{"compound": "rhombohedral Bi2Se3", "system": "+3% isotropic strain within the (0001) plane", "method": "GFN1-xTB (tight binding)", "min. optical phonon freq. at Γ (imag. as negative) [cm^-1]": 22.07}
{"compound": "LiBPbO4", "space_group": "I-4", "system": "keeping the LiBGeO4 lattice", "method": "r²SCAN", "average nearest-neighbor distance ⟨dNN⟩ [Å]": 1.580, "average Pb-site bond length (4 nearest neighbors) [Å]": 2.036}
{"compound": "L10 PtMn", "system": "-1% isotropic strain within the (110) plane", "method": "GGA-PBEsol", "remark": "not the ground state", "average DOS within approximately ±0.2 eV of the Fermi level [states/eV per atom]": 0.628, "mean Fermi velocity ⟨vF⟩ [10⁵ m/s]": 4.769, "spin polarization P close to the Fermi level [%]": -8.04, "largest on-site spin moment [μ_B]": 3.610, "E(ε) − E(0) [meV per atom]": 2.750, "mean in-plane normal stress in the tension-positive convention [GPa]": -2.845, "measured": "unstrained PtMn (tetragonal, P4/mmm): ordered moment = 4.3 μB (for Mn, 290 K)"}
{"compound": "antifluorite Li2Se", "space_group": "Fm-3m", "method": "GGA-PBEsol", "remark": "without LO-TO splitting", "maximum zone-center phonon frequency (no LO-TO splitting) [cm^-1]": 352}